Calculated properties

GGA-PBEsol predicts that Cu₃Se₂ (space group R32, no. 155) has a K0 of 85 GPa.